- amorphous InGaZnO4 of low density (5.24 g/cm³), O atom (bonded to 1 In and 3 Zn; 3.14 Å from the defect) at an O vacancy holding one H (charge +1; as H on metal; the missing O was bonded to 2 In and 2 Zn; nearest metals Zn at 1.7 Å, In at 2.3 Å, Zn at 2.4 Å, In at 2.8 Å and Zn at 4.3 Å): HSE06 on r2SCAN geometries (remark: such values missed their lab check; a learned potential made the glass; includes a lasting rearrangement of the glass) ¹⁷O quadrupolar coupling constant C_Q 3.24 MHz